Within PBEsol, WMoO4 (100) (No. 65) (10.5 Å thick film) is found to have a γ_surf of 1.95 J/m^2.